First-principles data

| Compound | System | Functional | Remark | Heat of sublimation at 298 K [kJ/mol] |
|---|---|---|---|---|
| solid Ga(hfac)(Me)2 | ordered model of a disordered molecular solid, space group I41/a, 8 formula units in the primitive cell, assumed isostructural with the indium analog | PBE0-D4//rev-vdW-DF2 | the same calculation in rev-vdW-DF2 missed its lab check on differences between like compounds | 60.5 |